{"compound": "AuLiCuPSe4", "space_group": "I-4", "method": "HSE", "remark": "doubtful: the cell and its end members may not have kept one structure", "ΔE_mix vs. I-42m AuCu2PSe4 and I-42m AuLi2PSe4 [meV/atom]": 0.401}